SevenNet-0 (machine-learned potential) predicts that V(O)⁰ (next to 1 Al and 1 Nb) in tetragonal NbTaAl2Pb4O12 (I4/mmm) (40-atom supercell, elemental reference states) has a formation energy E_f of 4.17 eV.